First-principles data

According to DFT (r2SCAN), filled skutterudite BaIr4As12 has an imaginary part of the interband dielectric function at 3 eV of 20 and an imaginary part of the interband dielectric function at 5 eV of 14.

At the DFT (r2SCAN) level, La2Pt4AgAs3 (space group P-4m2) shows a plasma frequency ω_p of 3.46 eV, an rms Fermi velocity ⟨v_F²⟩^(1/2) of 4.22 ×10⁵ m/s, a ρ_0 × λ of 19.9 ×10⁻¹⁶ Ω m², a minimum plasma frequency of 2.19 eV, a largest intraband plasma frequency of 3.95 eV and a product of resistivity and electron mean free path along the most favourable axis of 15.9 ×10⁻¹⁶ Ω m².

At the DFT (r2SCAN) level, Y2AgAu3Ga4 (space group P-4m2) shows a reflectance at a wavelength of 450 nm of 46 %, a reflectance at a wavelength of 550 nm of 55 %, a reflectance at a wavelength of 633 nm of 58 % and a reflectance at a wavelength of 650 nm of 60 %.

At the DFT (r2SCAN) level, Sr2MnMoN4 (space group Pmmn) shows an energy above hull (E_hull) of 20 meV per atom, a cohesive energy E_c of 4.89 eV/atom and a theoretical density of 4.99 g/cc.

At the r2SCAN+rVV10 level, antiperovskite Sr3SnO (space group Pm-3m) shows an electronic DOS at the Fermi energy of 0.003 per eV per atom.

According to r2SCAN+U+rVV10, NaFeI4 (space group I-4) has a largest sphere-integrated spin magnetic moment of 3.84 Bohr magnetons.

According to DFT (r2SCAN), ScMgPt2Ga4 (space group Amm2) has a formation energy per atom of -0.78 eV/atom.

At the DFT (r2SCAN) level, LaAuIn4 (space group Cmcm) shows an Au–In nearest-neighbor distance of 2.76 Å, a minimum In–In interatomic distance of 3.06 Å and a La–In nearest-neighbor distance of 3.20 Å.

At the r2SCAN + spin-orbit coupling level, Co8Ge (space group I4/mmm) shows a magnetocrystalline anisotropy coefficient of -0.32 MJ/m³, a magnetic anisotropy ΔE of -0.025 meV per magnetic atom and a spin-only magnetisation of 1.63 T.

At the DFT (r2SCAN) level, Pd2Ag2AuIn2 (space group C2/m) shows a DOS at E_F with SOC of 0.30 per eV per atom.

According to DFT (r2SCAN), MnFeRu2 (space group P4/mmm) has a bulk elastic modulus of 217 GPa.

According to DFT (r2SCAN), RhIn3 (space group Pnma) has an EFG V_zz (Rh) of -0.62 ×10²¹ V/m² and a Rh-site field-gradient asymmetry parameter of 0.47.

At the DFT (r2SCAN) level, Sc2Ni2Al (space group C2/c) shows an average Bader volume per Sc atom of 11.5 Å³, an average Bader volume per Ni atom of 21.6 Å³ and an average Bader volume per Al atom of 14.0 Å³.

According to r2SCAN+rVV10, C4H11Br2N (space group Pnma) has a m*_h,b of 7.0 m_e, a m_h* (∥ a) of 12 m_e and a m*_h,∥c of 14 m_e.

According to DFT (r2SCAN), V6IrGe (space group Pm-3) has a C11 of 399 GPa, a C12 of 136 GPa and a C44 of 95.3 GPa.

According to DFT (r2SCAN), CrRhGa2 (space group Fm-3m) has a site-projected magnetic moment of Cr of 3.23 Bohr magnetons, a site-projected magnetic moment of Rh of 0.03 Bohr magnetons and a site-projected magnetic moment of Ga of -0.05 Bohr magnetons.

At the r2SCAN+U+rVV10 level, FrFeI3 (space group C2/c) shows an average Bader volume per Fr atom of 44.3 Å³, an average Bader volume per Fe atom of 13.1 Å³ and an average Bader volume per I atom of 46.3 Å³.

According to DFT (r2SCAN), Ta2W3Mo2 (space group R-3m) has a Mo quadrupolar coupling magnitude of 0.177 MHz and a highest-frequency Mo NQR line of 0.053 MHz.

According to r2SCAN+rVV10, Pb2PtBr8 (space group C2/m) has a mean net atomic charge of Pb from Bader analysis of 1.19 e, a mean net atomic charge of Pt from Bader analysis of 0.65 e and a mean net atomic charge of Br from Bader analysis of -0.38 e.

At the DFT (r2SCAN) level, YSe3O9 (space group Cc) shows an EFG V_zz (Y) of 4.05 ×10²¹ V/m² and an Y-site field-gradient asymmetry parameter of 0.24.

At the DFT (r2SCAN) level, ScNb5Ru6 (space group P2/m) shows an average Bader volume per Sc atom of 9.2 Å³, an average Bader volume per Nb atom of 13.5 Å³ and an average Bader volume per Ru atom of 18.8 Å³.

At the r2SCAN shifted to the HSE06 gap level, AcGaF6 (space group R-3m) shows a direct optical absorption onset E_onset at 1 μm⁻¹ of 9.16 eV, a calculated blueshift of the absorption onset from the bandgap of 0.55 eV, a direct optical absorption onset E_onset at 10 μm⁻¹ of 9.78 eV, an optical absorption coefficient for vertical transitions at a wavelength of 589 nm of 0.00 per μm and an ideal solar conversion efficiency of a 0.5 micron thick PV cell without phonon-assisted absorption of 0.0 %.

According to r2SCAN+rVV10, C4H20I8N2O4Sb2 (space group P21/c) has an EFG V_zz (N) of -2.57 ×10²¹ V/m², a N-site field-gradient asymmetry parameter of 0.90, a N quadrupolar coupling magnitude of 1.27 MHz, a highest-frequency N NQR line of 1.24 MHz, an EFG V_zz (Sb) of -5.30 ×10²¹ V/m² and a Sb-site field-gradient asymmetry parameter of 0.41.

At the r2SCAN shifted to the HSE06 gap level, La4CmN5 (space group I4) shows a long-wavelength refractive index of 3.00, an ion-clamped dielectric constant of 8.99, a refractive index n (λ = 589 nm) of 3.31, a birefringence in the long-wavelength limit of 0.367, an optical anisotropy Δn (589 nm) of 0.188 and a direct optical absorption onset E_onset at 1 μm⁻¹ of 0.85 eV.